DFT results

| Formula | Space group | System | Method | Result |
|---|---|---|---|---|
| trigonal Cu4CrSe5 (copper chromium selenide) | P3m1 | - | r2SCAN+rVV10 | heat of formation -0.32 eV per atom |
| trigonal NaFe4N4 (sodium iron nitride) | P-3m1 | (10-10) surface | r2SCAN | surface energy γ 1.21 J/m^2 |
| monoclinic Cu2Ga5O2N | Cc | - | r2SCAN | volume per atom 13.8 Å³ per atom |
| tetragonal iron trialuminide | P4/mmm | double counting: fixed, bands: r2scan, kelvin: 600 | r2SCAN+DMFT at 600 K with a fixed double counting | magnetic-ion PDOS normalized to the total DOS at the poorer DMFT gap edge (0 when the gap is absent or determined by a wide band) 0.00 % |